Simulation summary

crystal & symmetry & case & functional & remark & electron effective mass [m₀] \\
\hline
tetragonal B$_4$P$_3$Sb & I$\bar{4}$2m, No. 121 & - & DFT-HSE06 & - & 0.30 \\
trigonal SbTeBr & P3m1, No. 156 & two-dimensional crystal, number of layers: 1 & r2SCAN+D3(BJ) & - & 0.16 \\
Cs2Rb2TeSe & Imma & - & DFT-r2SCAN & - & 0.33 \\
Al4As2GaInP4 & Cm & - & MVS & doubtful & 0.33 \\
monoclinic MgBrAt & C2/m, No. 12 & two-dimensional crystal, number of layers: 1 & r2SCAN+D3(BJ) & - & 0.27 \\
monoclinic Cd$_4$MgSe$_5$ & Cm, No. 8 & - & DFT-PBEsol & - & 0.08 \\
orthorhombic In$_3$P$_2$As & Pmn2$_1$, No. 31 & - & DFT-r2SCAN & - & 0.05 \\
YBiSb4O8BrCl & I4mm & - & DFT-r2SCAN & - & 0.28 \\
monoclinic AuAgK$_2$S$_2$ & C2/m, No. 12 & - & DFT-r2SCAN & - & 0.42 \\
monoclinic Mo$_5$S$_3$Se$_7$ & Cm, No. 8 & two-dimensional crystal, 2 layers thick & rVV10 & - & 0.56 \\
tetragonal SnMgRb$_2$Te$_4$ & I$\bar{4}$2m, No. 121 & - & SCAN & - & 0.44 \\
tetragonal PbCl$_2$F & I4/mmm, No. 139 & - & DFT-r2SCAN & - & 0.28 \\
Ga2Te4Se & C2/m & - & rVV10 & doubtful: the gap is so narrow that the bands may be inverted & 0.28 \\
MgZn2Sn5O8 & Pmm2 & - & rVV10 & doubtful & 0.70 \\
triclinic Au$_3$AgC$_4$N$_4$S$_4$ & P1, No. 1 & - & DFT-PBEsol & - & 0.51 \\
monoclinic Ga$_5$N$_3$As$_2$ & C2, No. 5 & - & DFT-PBEsol & - & 0.06 \\
monoclinic Al$_4$CdAs$_2$P$_2$S & Pm, No. 6 & - & r2SCAN+D4 & - & 0.33 \\
orthorhombic BiSbSe$_3$ & Pmn2$_1$, No. 31 & two-dimensional crystal, 3 layers thick & DFT (LDA) & doubtful & 0.25 \\
PtBr3 & C2/c & - & DFT-PBEsol & - & 0.46 \\
monoclinic Sn$_4$HfS$_9$Se & Cm, No. 8 & two-dimensional crystal, number of layers: 1 & HSEsol & - & 0.76 \\
monoclinic Ga$_5$In$_3$Se$_4$S$_4$ & Pm, No. 6 & - & HISS & - & 0.26 \\
tetragonal strontium thioaluminate & I422, No. 97 & - & DFT (LDA) & - & 0.51 \\
tetragonal CaCs$_2$I$_2$Cl$_2$ & I4/mmm, No. 139 & - & WC & doubtful & 0.58 \\
monoclinic AgAsO$_3$ & C2/m, No. 12 & - & DFT-HSE06 & - & 0.30 \\